Computed values

When ordered Ta0.5Nb0.5S4 (#89) is calculated with MACE-MPA-0 (machine-learned potential), the elastic stiffness constant C44 is 31.33 GPa.

We ran MACE-MPA-0 (machine-learned potential) on Hf4ZnPbC2 (#187) and found that its elastic stiffness constant C44 is 74.49 GPa.

We ran PET-OMat-S (machine-learned potential) on TiWSe2 (#164) and found that its elastic stiffness constant C44 is 133.1 GPa, its Hill-averaged Poisson ratio is 0.264, its longitudinal acoustic velocity (polycrystalline average) is 5.149 km s⁻¹, its speed of sound (shear waves, polycrystal) is 2.917 km s⁻¹ and its θD from elastic constants is 376.3 K.

We ran MACE-MPA-0 (machine-learned potential) on Sc3InO6 (R3) and found that its elastic stiffness constant C44 is 76.44 GPa, its Hill-averaged Poisson ratio is 0.298, its longitudinal acoustic velocity (polycrystalline average) is 7.548 km s⁻¹, its speed of sound (shear waves, polycrystal) is 4.048 km s⁻¹ and its θD from elastic constants is 582.9 K.